Computed values

We ran r2SCAN+D3(BJ) on Br$_2$Cl$_4$Cs$_2$Ge [I4/mmm, tetragonal] and found that its theoretical electronic band gap is 2.12 eV. When CsBrF2 [R-3m] (+1.5% biaxial strain in the (0001) plane) is calculated with vdW-DF-C09, the volume is 22.8 Å3/atom. We ran hybrid DFT (HSE06) on PbSi$_5$ [C2/m, monoclinic] (biaxially strained by +1.2% in the (001) plane) and found that its theoretical smallest valence-to-conduction band gap at the same k-point is 0.641 eV, its strain energy E$_s$ is 3.630 meV atom⁻¹ and its average in-plane stress (tensile positive) is 2.100 GPa. When Cl$_6$GeNa$_2$Sn [R3, rhombohedral] is calculated with DFT-PBEsol, the polycrystalline shear modulus in the Voigt-Reuss-Hill approximation is 4.41 GPa, the polycrystalline Young's modulus (Hill) is 11.47 GPa, the elastic stiffness constant C$_{11}$ is 16.98 GPa, the elastic stiffness constant C$_{12}$ is 9.78 GPa and the elastic stiffness constant C$_{13}$ is 5.90 GPa.